First-principles data

* trigonal cobalt palladium antimonide (CoPdSb2) [P-3m1], (10-10) slab, 13.7 Å thick film: r2SCAN E_vac − EF 4.7 eV
* monoclinic nickel vanadium oxide (NiVO4) [C2/m]: r²SCAN+rVV10 (remark: doubtful: it includes the strain energy of another functional's geometry) ΔEf -1.9 eV/atom